Computed values

When GaInIrO₆ (P-31c) (evaluated at temperature T = 300 K) is calculated with DFT (r2SCAN), the lattice thermal conductivity along the a axis within a single 100 nm grain is 6.1 W/(m·K), the κL along b in a single 100 nm grain is 6.1 W/(m·K) and the c-axis κph within one 100 nm crystallite is 5.2 W/(m·K).